We ran optB88-vdW//rev-vdW-DF2 on the reaction Co(Me-amd)2(g) + 3/2 chd(g) → Co(s) + 13/2 C2H4(g) + 4 HCN(g) (Me-amd: N,N'-dimethylacetamidinate, chd: 1,3-cyclohexadiene) (remark: this method missed its lab check, putting depositions too far uphill) and found that its ΔE_rxn (electronic) is 7.32 eV, its Δ_rG at 200 °C, p_i = 1 bar for every gas is 0.54 eV, its Δ_rG at 300 °C, p_i = 1 bar for every gas is -0.71 eV and its Δ_rG at 400 °C, p_i = 1 bar for every gas is -1.95 eV. When a C atom (bonded to 3 H and C; one of 9 alike) of intact adsorbed Al(tBu)3 on α-cristobalite SiO2(101) surface with 4.9 single silanol groups per nm² (coverage 0.61 × 10¹⁴ cm⁻²) is calculated with r²SCAN+rVV10, the length of the shortest carbon–hydrogen bond is 1.09 Å, the length of the longest carbon–hydrogen bond is 1.11 Å, the d(C–C) is 1.53 Å and the vertical distance above the highest heavy atom of the adsorbate-free surface is 1.2 Å. We ran r²SCAN+rVV10//rev-vdW-DF2 on the surface reaction HCOOH_ads → HCOO_ads + H_ads on Ru(0001) with 2.9 × 10¹⁴ cm⁻² of preadsorbed CH2CHCH2 (1.02 nm² of surface per periodic cell) (remark: not checked against measurements) and found that its ΔE_r (each adsorbed species calculated separately) is -1.46 eV. When the Si–N bond-breaking reaction between H2F3⁻ and a cluster mimicking silicon nitride (Si(OH)2F-NHSiH3) under aqueous conditions (extra explicit waters: 3, etchant: 1 M, mechanism: associative) is calculated with LC-ωPBE-D3(BJ)/SMD//B3LYP-D4 (remark: this method missed its lab check; the change with temperature is unreliable; ωB97M-V's Si-N barriers are far below those from measured etch rates), the common logarithm of the transition-state theory (TST) rate per bond per second in 1 molar etchant at 80 °C is 3.7. When the gas-phase dissociation PtCpMe3 → PtCpMe2 + CH3 is calculated with PBE0-D3(BJ)//ωB97X-D3(BJ) (remark: not checked against measurements), the BDE at 0 K is 2.17 eV. When the aqueous cleavage of the In-O bond of InF2(H2O)-OIn(OH)2(H2O) (a cluster model of In2O3) by OH⁻ (3 further explicit waters, etchant at 1 mol/L, hydrolysis) is calculated with r²SCAN-D4/SMD//B3LYP-D4 (remark: this method missed its lab check; includes the metal's uptake of water; the metal may hold too few waters; forms with a further bridge, which can be much lower, were left out), the ΔG(separated reactants → TS) at 25 °C for In–O rupture is -78.3 kJ/mol. When a Na atom occupying a Mg lattice site neighboring a B atom occupying a Mg lattice site (NaMg–BMg) in rock-salt MgO (charge +1, spin 1/2, about C1 symmetry, nucleus: Mg with 6 O at 2.02 to 2.15 Å, 2.02 Å from the atom with the most spin) is calculated with HSE (remark: the isotropic part lacks core polarization), the isotropic part of the ²⁵Mg hyperfine tensor is 3.66 MHz and the anisotropic ²⁵Mg hyperfine coupling constant b (A∥ = a + 2b) is -0.40 MHz. We ran transition-state theory with Eckart tunneling on ωB97M-V//ωB97X-D3(BJ) on the metathesis reaction TaHCl4 + SiH4 → TaH2Cl3 + SiH3Cl in the gas phase (remark: not checked against measurements) and found that its log10 of the high-pressure-limit rate constant (cm³ molecule⁻¹ s⁻¹) at 100 °C is -26.0, its log10 of the high-pressure-limit rate constant (cm³ molecule⁻¹ s⁻¹) at 200 °C is -23.4, its log10 of the high-pressure-limit rate constant (cm³ molecule⁻¹ s⁻¹) at 300 °C is -21.6 and its log10 of the high-pressure-limit rate constant (cm³ molecule⁻¹ s⁻¹) at 400 °C is -20.4. We ran HSE06 on r²SCAN geometries on an additional Ni atom in carbon-doped oxide (SiCOH) with one methyl per Si atom (net charge 0, mean of the cells) (remark: not checked against measurements; the glass is a bond-switching model) and found that its barrier to diffuse 10 Å from its lowest-energy site is 1.28 eV. We ran r²SCAN on a Si atom occupying a La lattice site neighboring an Al atom occupying a La lattice site (SiLa–AlLa) in A-La2O3 (q = -1) (remark: such values missed their lab check, which had only other elements) and found that its initial-state La 3d core-level shift ΔE_B with respect to the perfect crystal for the atom at 4.3 Å from the defect centre is -0.17 eV, its initial-state ΔE_B(La 3d), defective minus perfect crystal, for a single atom 4.9 Å from the defect centre (lower signed value of 2 site types there) is -0.02 eV, its initial-state La 3d core-level binding energy shift relative to the pristine crystal for an atom 4.9 Å from the defect center (higher value of 2 inequivalent site types at that distance) is 0.06 eV, its initial-state La 3d core-level shift ΔE_B with respect to the perfect crystal for the atom at 5.4 Å from the defect centre is -0.06 eV and its initial-state La 3d core-level shift ΔE_B with respect to the perfect crystal for the atom at 5.7 Å from the defect centre is -0.08 eV. We ran HSE06-D3(BJ)//r²SCAN+rVV10 on the etch step (*N)2(*NH)Ge(NH2) + HCl(g) → (*N)2(*NH)GeCl + NH3(g) (HCl replacing NH2; Ge in place of the reacting Si atom) on β-Si3N4(0001) with a mixed termination of 6.0 NH2 nm⁻² and 6.0 NH nm⁻² (computational cell spanning 1.50 nm² in the surface plane) (remark: r2SCAN+rVV10 missed its lab check on barriers; a higher saddle may lie on the way; the saddle covers only a later part of the step; the saddle covers only part of the step) and found that its E(TS) − E(adsorbed products) is 1.24 eV. We ran BEEF-vdW on rev-vdW-DF2 geometries on an ordered monolayer of the amine C8H19N (R-NH2 → RNH2*, R = octyl) on bare AlN(10-10) surface (surface density 3.24 molecules per nm², 1 in each cell) (remark: not checked against measurements; protons moved, so the layer isn't quite the equation's product) and found that its per-molecule reaction energy ΔE_r (from the uncoated surface and gaseous reactant, ΔE_r < 0 favorable) is -2.78 eV. We ran ωB97M-V/SMD//B3LYP-D4 on Ge–Si bond oxidation by aqueous H2O2/NH3 in the GeH3-SiH3 cluster model of SiGe (3 additional explicit water molecules, 1 M preassociated etchant, stepwise oxidation) (remark: this method missed its lab check; ωB97M-V's barriers for Ge and SiGe are far above those from measured etch rates) and found that its effective activation Gibbs energy at 25 °C (maximum rise above the lowest preceding minimum, reactants included) is 82.6 kJ/mol and its log10 of the reaction rate per bond in 1/s from the Eyring equation at 25 °C with the preassociated etchant complex at 1 M is -1.7. When SiH2I adsorbed on Si-terminated tetragonal MoSi2(112) precovered with 8.1 Cl per nm² (1.24 nm² cell) is calculated with r²SCAN+rVV10//rev-vdW-DF2 (remark: the same calculation in rev-vdW-DF2 missed its lab check on clean surfaces; the surface itself rearranges; the layer rearranges into a lower form than its reference; the layer has a lower arrangement that the search missed; may include a further rebuilding of the surface), the formation energy relative to SiH4(g), HI(g) and H2(g) is -0.30 eV and the ΔΔE_ads vs. clean surface (positive = weaker binding) is 1.53 eV. When dissociation of adsorbed Si3H8 into SiH3SiHSiH3* and H* on Si-terminated TaSi2(10-12) bearing 7.9 CH3O per nm² (1.53 nm² of surface per periodic cell) is calculated with optB88-vdW//rev-vdW-DF2 (remark: the same calculation in rev-vdW-DF2 missed its lab check on clean surfaces' barriers; the surface itself rearranges; the layer rearranges into a lower form than its reference; an adsorbed state may be short-lived; it may split as it lands; the layer has a lower arrangement that the search missed; counts from the reactant's rearranged layer; the top may be too high, as its layer is in a higher form than the reactant's; the search may have missed a lower arrangement of the layer; may include a further rebuilding of the surface; getting through the layer probably has a higher barrier; only an estimate, as no saddle converged; further bonds break past the saddle), the intrinsic activation energy of the surface step, from the adsorbed reactant is 1.81 eV. When the N vacancy neighboring a Be atom occupying a Ga lattice site (VN–BeGa) in hexagonal GaN (Cs-symmetric defect, net charge +2) is calculated with PBEsol at r²SCAN's lattice, the mean separation of the defect's beryllium atom from 3 neighbouring nitrogen atoms is 1.702 Å. When an O atom (bonded to 4 In at 2.12 to 2.29 Å) in amorphous In-Ga mixed oxide with a molar In-to-Ga ratio of 3:1 (quenched, defect-free, sample ID 8) is calculated with LAK on r²SCAN geometries (remark: such values missed their lab check; a learned potential made the glass), the ¹⁷O QCC (C_Q) is 2.37 MHz. We ran RPBE//r²SCAN+rVV10 on the reaction H2O(g) → OH* + H* (dissociative adsorption) at two atoms of one trimer (bare As and bare As) on bare GaAs(111)B surface in its (2×2) phase (cell cross-section 1.66 nm² parallel to the surface) (remark: r2SCAN+rVV10 missed its lab check on barriers) and found that its ΔE‡ (from the adsorbed state) is 2.35 eV, its ΔE‡ measured from the infinitely separated reactants is 2.42 eV and its energetic span of the reaction path (largest rise from any state to a later one) is 2.42 eV. We ran rev-vdW-DF2 on Ni(iPr-amd)2 adsorbed on Ni/Si-terminated NiSi(111) precovered with 3.9 CH3 per nm² (1.54 nm² cell, iPr-amd: N,N'-diisopropylacetamidinate) (remark: an adsorbed state may be short-lived) and found that its longest C–C bond in the adsorbed species is 1.54 Å, its d_max(Ni-N) within the adsorbate is 1.96 Å and its d_max(C-N) within the adsorbate is 1.46 Å. We ran r²SCAN+rVV10 on a surface N atom (bonded to H and 3 Ti, and to In of the adsorbate; 0.1 Å above the adsorbate-free surface's top heavy atom) beside the adsorbed product of the step N-H* + InMe3 → N-InMe2* + CH4 on TiN(111) slab capped by a complete layer of NH in place of the next N plane (coverage 1.08 × 10¹⁴ cm⁻²) (remark: an idealized termination; the product may have lower forms) and found that its bonded N–H distance is 1.02 Å, its length of the shortest nitrogen–titanium bond is 2.09 Å, its length of the longest nitrogen–titanium bond is 2.20 Å and its N–In bond length to the adsorbate is 2.40 Å. We ran transition-state theory on rev-vdW-DF2//r²SCAN+rVV10 on the reaction ZnEt2 → ZnEt* + Et* (dissociative adsorption) on monolayer MoS2, with one top S in 16 missing (cell cross-section 1.40 nm² parallel to the surface) (remark: r2SCAN+rVV10 missed its lab check on barriers) and found that its log10 of the rate constant in s⁻¹ from the adsorbed state at 100 °C is -2.8, its log10 of the rate constant in s⁻¹ from the adsorbed state at 200 °C is 0.5, its log10 of the rate constant in s⁻¹ from the adsorbed state at 300 °C is 2.6 and its log10 of the rate constant in s⁻¹ from the adsorbed state at 400 °C is 4.2. We ran RPBE on rescaled rev-vdW-DF2 geometries on one carbon atom incorporated on the titanium sublattice of TiSi at 3.1 Å below the Si/Ti-terminated (210) face (lattice constants b < c < a, C shifts off the site in the relaxed structure) (remark: the same calculation in rev-vdW-DF2 missed its lab check on pure metals) and found that its ΔE_sub for C replacing Ti, with μ(C) = E(CH4, gas) − 2 E(H2, gas) and μ(Ti) = E(solid Ti) per atom is 5.57 eV and its segregation energy relative to the equivalent site 5.1 Å below the surface (negative if this site is favored) is -0.33 eV. We ran r²SCAN on C on N's site with added H near the interface of Al2O3 on GaN(0001) (1.5 Å into the GaN from interface 1, the Ga face, (0001), of GaN against Al2O3) (remark: one site in one model; a metastable level in HSE06; its depth differs with its charge; the same calculation in HSE06 missed its lab check) and found that its trap energy E_T − E_V for the +1/0 transition, with respect to the GaN valence band is 0.03 eV. We ran r²SCAN+rVV10//rev-vdW-DF2 on MoH2Cp2 adsorbed on Mo(110) precovered with 1.1 (Cp) per nm² (1.75 nm² of surface per periodic cell) (remark: the same calculation in rev-vdW-DF2 missed its lab check on clean surfaces; an adsorbate's ring lies on the surface, and has nearly left its metal; it may split as it lands; an adsorbed state may be short-lived) and found that its ΔΔE_ads vs. clean surface (positive = weaker binding) is 0.31 eV. When a Zn atom (neighbours O at 1.86, 1.94 and 2.02 Å; nearest metal Zn at 2.84 Å; 2.21 Å from the defect) at an O vacancy with one H 3.5 Å away (charge 0; as H on metal; the missing O was bonded to 1 In, 1 Ga and 2 Zn; the metals nearest to the vacant site are Zn at 1.6 Å, Ga at 2.1 Å, Zn at 2.2 Å, Zn at 2.2 Å and Zn at 3.6 Å) in non-crystalline InGaZnO4 is calculated with HSE06 on r²SCAN geometries (remark: not checked against measurements; a learned potential made the glass; the isotropic part lacks core polarization; this form is never the stable one in HSE06), the isotropic value of the ⁶⁷Zn hyperfine A tensor is 68.8 MHz, the principal value of A(⁶⁷Zn) with the smallest magnitude is 62.4 MHz, the intermediate-magnitude ⁶⁷Zn A-tensor principal component is 63.7 MHz and the largest-magnitude ⁶⁷Zn A-tensor principal component is 80.3 MHz. We ran HSE on substitutional W on an Ga site with added F near the amorphous HfO2/amorphous InGaZnO4 interface (2.8 Å into the a-InGaZnO4 from interface 1) (remark: one site in one model) and found that its total spin magnetisation in charge state +1 is 1 Bohr magnetons and its peak single-atom spin from Hirshfeld population analysis, on W, in the +1 charge state is 0.73 Bohr magnetons. We ran PBEsol on rescaled r²SCAN geometries on the substitutional Ru-Ru pair on Al sites in Al in Fm-3m (supercell with 108 lattice sites) (remark: not checked against measurements; the interaction reaches far, so further shells and periodic images may matter; may not be converged with the k-mesh; only an order of magnitude, with no vibrational entropy) and found that its equilibrium log₁₀[c_pair/(c_1 c_2)] in dilute solution at 100 °C (c_1 and c_2 for unpaired atoms, all concentrations per host atom) is 2.4 and its equilibrium log₁₀[c_pair/(c_1 c_2)] in dilute solution at 400 °C (c_1 and c_2 for unpaired atoms, all concentrations per host atom) is 1.9. We ran rev-vdW-DF2 on the reaction Al(N(CH3)2)2(acac)* → Al(N(CH3)2)2* + acac* on Al-terminated Ni2Al3(10-11) (acac: acetylacetonate) (remark: this method puts whole depositions too far uphill) and found that its ΔE_r (each adsorbed species calculated separately) is 0.07 eV. When Ti diffusion along the Σ5(210)[001] STGB in fcc Rh is calculated with RPBE (remark: the same calculation in r2SCAN missed its lab check), the Arrhenius activation energy for diffusion along [001], including any point-defect formation term is 1.83 eV, the Arrhenius activation energy for diffusion along [1-20], including any point-defect formation term is 2.07 eV, the minimum activation energy over directions, referenced to bulk diffusion is -1.63 eV and the activation energy of the triple product sδD_gb minus that of bulk diffusion (easiest direction) is -1.69 eV. When a surface Hf atom (bonded to 5 O and H, and to 2 C of the adsorbate; 0.8 Å below the adsorbate-free surface's top heavy atom) beside intact adsorbed ZnEt2 on bare m-HfO2(001) surface (coverage 0.95 × 10¹⁴ cm⁻²) is calculated with PBEsol ΔSCF on r²SCAN+rVV10 geometries (remark: its lab check passed, but had no case like this; the surface is metastable, as it has a lower form; its calibration, in a metal, may not carry over; less sure for a transition metal in a compound), the Hf 4f7/2 BE (vs. E_vac of the adsorbate-free surface, one-point calibration to experiment) is 21.86 eV. When an O atom (bonded to 3 Ga and 1 Zn; 2.89 Å from the defect) at an O vacancy holding one H (charge +1; as H on metal; the missing O was bonded to 1 In, 2 Ga and 1 Zn; nearest metals Ga at 1.8 Å, In at 2.3 Å, Ga at 2.8 Å, Zn at 2.9 Å and Zn at 3.2 Å) in amorphous oxide with a metal composition of In:Ga:Zn = 1:4:1 is calculated with LAK on r²SCAN geometries (remark: such values missed their lab check; a learned potential made the glass), the ¹⁷O QCC (C_Q) is -3.44 MHz. We ran HSE06 ΔSCF on r²SCAN geometries on La on Ca's site next to interstitial H in CaF2 in Fm-3m (charge 0, atom: F with 3 Ca at 2.26 to 2.39 Å and 1 La at 2.40 Å, 2.4 Å from the defect) (remark: such values missed their lab check, which had only other elements) and found that its ΔE_B(F 1s) relative to the perfect crystal is 0.24 eV.